| formula | system | method | remark | free-surface segregation energy from a substitutional site in bulk Ir (negative if bound) (solute on the Ir fracture surface) [eV] |
|---|---|---|---|---|
| Mn impurity at a coherent Ir(111)–Ru(0001) interface | one solute atom per 0.77 nm², matched at 1:1 surface cells, rotated by 0°, Ru strained by 0.5% and 0.5% | r2SCAN meta-GGA | not checked against measurements; an idealized interface, with no sites tried inside the Ru; the conductor would break within itself first | -0.32 |